Computed values

compound  space group  case  method  remark  result
In-O cleavage by HF(aq) in a model of In silicate (cluster: [In(OH)3-OSi(OH)3]⁻)  -  explicit solvation by 3 further H2O, 1 mol dm⁻³ etchant, mechanism in which the metal first coordinates the new ligand  LC-ωPBE-D3(BJ)/SMD//B3LYP-D4  this method missed its lab check; includes the metal's uptake of water; the metal may hold too few waters; forms with a further bridge, which can be much lower, were left out  Gibbs energy of the product complex relative to the separated reactants (25 °C) -12.6 kJ/mol
O interstitial in a stack of monoclinic HfO2(010) between two TiN(001) electrodes with 3.7 more O per nm²  -  defect in the m-HfO2 layer, 10.4 Å away from the electrode's terminating plane at interface 1, at a density of 9.4 × 10¹³ cm⁻²  LAK  one site in one model; the defect moves or rebonds away from this site; a lone defect's would differ; only one void was searched; not checked against measurements  formation energy at the electrode's Fermi level (against O2 molecules) -0.84 eV
single SnSe2 sheet placed on a single polar sheet of CuInP2Se6  -  polar layer strained into a √3×√3 on 1×1 coincidence cell at 30° rotation, its side without copper facing SnSe2 and its dipole pointing the opposite way  rev-vdW-DF2 with spin-orbit coupling  not checked against measurements  valence band maximum relative to the vacuum above (at Γ in the supercell's folded zone) -6.092 eV; share of the valence band maximum on layer 1 from the bottom 14 %; share of the valence band maximum on layer 2 from the bottom 86 %; conduction band minimum relative to the vacuum above (at Γ in the supercell's folded zone) -5.534 eV; share of the conduction band minimum on layer 1 from the bottom 92 %; share of the conduction band minimum on layer 2 from the bottom 8 %
HCHO adsorbed on the N/Ti termination of TiN(100)  -  -  rev-vdW-DF2  -  shortest bond from adsorbate C to surface Ti 2.25 Å; shortest bond from adsorbate O to surface Ti 1.83 Å; C-H bond length within the adsorbate 1.11 Å; C-O bond length within the adsorbate 1.43 Å
O-site N dopant in amorphous InGaZnO (In/Ga/Zn = 1/2/1)  -  threefold O site in the pristine host, with Ga at 1.86 Å and In at 2.06 and 2.16 Å  HISS  a learned potential made the glass; not checked against measurements, and a related check on crystals missed; a single hole may be bound too weakly; one site in one model; may include the glass's own relaxation  effective correlation energy U 0.80 eV
Cu2O  Pn-3m  Pd on Cu's site  r²SCAN with HSE06 band edges  spin-orbit coupling matters here, and is left out; less sure for a partly filled d or f shell  transition level above valence band (+1/0) 0.73 eV; transition level below conduction band (+1/0) 1.31 eV; transition level above valence band (0/-1) 1.43 eV; transition level below conduction band (0/-1) 0.61 eV
P substituting for Al at the coincidence interface of Al3Sc(111) with two sheets of graphene  -  most stable site, one solute atom per 0.87 nm², matched at 3:16 surface cells, rotated by 30°, graphene strained by 1.8% and 1.8%  r²SCAN+rVV10  an idealized interface, with no sites tried inside the graphene  shortest P-Sc distance from the solute 2.74 Å; shortest P-Al distance from the solute 2.76 Å; Bader charge of the P solute -1.70 e; Voronoi volume of the P solute 20.6 Å³
Si(100)-(2×1):H, one H per surface dimer atom  -  reaction Si-H* + SiMe3Cl → Si-SiMe3* + HCl (ligand exchange on a hydrogen-ended surface), surface cell area 1.18 nm²  RPBE//r²SCAN+rVV10  not checked against measurements  activation barrier (from the adsorbed state) 2.31 eV; transition-state energy (relative to the separated reactants) 2.60 eV; reverse barrier (from the adsorbed products) 0.84 eV; overall barrier (largest rise from any state to a later one, desorption included) 2.60 eV
Cu/Ru(0001) (single adatom, 1.5% biaxial compression)  -  -  transition-state theory on r²SCAN+rVV10  not checked against measurements; the program warned about an electronic state; only a scale, as the barrier is under 3 kT  rate per path of hopping in the easiest direction (250 °C) 1.5e+11 s⁻¹; rate per path of hopping in the easiest direction (400 °C) 2.7e+11 s⁻¹
substitutional W on Co sites at the Σ11 (113)[1-10] symmetric tilt grain boundary of fluorite-type CoSi2  -  areal solute density 1/0.94 nm⁻²  RPBE  not checked against measurements; the fracture surfaces are metastable  Rice-Wang change in the work of separation per solute atom (negative if embrittling) (solute at its most stable site on either fracture surface) -0.14 eV
the reaction CH3NHC* → CH3NC* + H* on Ni-terminated δ-Ni2Si(100) (axes b < a < c)  -  -  r²SCAN+rVV10//rev-vdW-DF2  the same calculation in rev-vdW-DF2 missed its lab check  activation barrier from the adsorbed reactant 1.17 eV
CO2(ads) on (Al,Ni)-terminated NiAl(110) with CO(ads) already present at 8.5 nm⁻²  -  0.94 nm² surface supercell  rev-vdW-DF2  -  O-C bond length within the adsorbate 1.17 Å